Calculated properties

Compound & Case & Method & Remark & Core-level N 1s binding-energy shift relative to N bonded to 2 C and W in gaseous W(NtBu)2(NMe2)2 [eV] \\
\hline
monoclinic HfO₂(1̄11) hydroxylated to 2.3 bridged and 2.3 terminal OH groups/nm² & N atom (bonded to 2 C and W, and to Hf of the surface; one of 2 alike) of intact adsorbed W(NtBu)2(NMe2)2, areal coverage of 0.57 per square nanometer & HSE06 ΔSCF on r²SCAN+rVV10 geometries & not checked against measurements; at best metastable, as a reacted form is lower & -0.28 \\